* TbMn2O5 (space group Pbam): r2SCAN+U net magnetisation without the 4f contribution 0.00 μB per formula unit
* Cs2CuICl6 (space group I4/mmm): HSE06 computed Eg (direct) 0.80 eV, computed energy gap including spin-orbit interaction 0.53 eV, computed Eg^dir (with SOC) 0.59 eV
* C16H20INO2 (space group P-1): r2SCAN+rVV10 shifted to the HSE06 gap 589 nm refractive index along an indicatrix axis inclined at 5° to a 1.67, index of refraction at 589 nm along a principal axis tilted 41° from b 1.89, n (λ = 589 nm, E at 30° to c) 2.82
* CeEuAgTe2Se (space group Cmcm): r2SCAN+rVV10 shortest Ag–Se distance 2.69 Å, shortest Ag–Te distance 2.78 Å, shortest Ce–Se distance 3.02 Å, shortest Eu–Se distance 3.09 Å
* NaSb (space group P2_1/c): r2SCAN+rVV10 average electron effective mass 0.38 mₑ
* Na3Pm2HoSe6 (space group C2/m): r2SCAN+rVV10 m*_DOS (electrons) 1.3 mₑ, 300 K effective density of conduction-band states NC 3.6e+19 per cm³, CB1–CB2 separation 0.36 eV, hole effective mass mp* 0.96 mₑ, hole DOS effective mass 1.8 mₑ, effective valence band density of states (300 K) 6.1e+19 per cm³
* CrNiSi (space group Pnma): r²SCAN electron occupation of the 3d subshell per chromium atom 5.1, occupied Cr 3d band centre relative to EF -2.27 eV, electron occupation of the 3d subshell per nickel atom 8.9, occupied Ni 3d band centre relative to EF -2.77 eV, electron occupation of the 3p subshell per silicon atom 3.1, occupied Si 3p band centre relative to EF -4.26 eV
* Y2Rh3PtSi4 (space group P-4m2): r²SCAN N(EF) with SOC 0.38 per eV per atom, cohesive energy including spin-orbit coupling 5.89 eV per atom
* Ba2ScNbS6 (space group R-3m): r²SCAN ab-plane hole mass 0.62 mₑ, mh* along c 1.5 mₑ
* Rb3NpCl7 (space group Cm): HSE06 computed Eg (direct) 3.01 eV
* CuAu2AlTe4 (space group I-42m): r2SCAN+rVV10 shortest Cu–Te distance 2.53 Å, shortest Al–Te distance 2.63 Å, shortest Au–Te distance 2.69 Å
* C12H23Al2NO (space group P-1): r2SCAN+rVV10 ΔE(VB1–VB2) 0.02 eV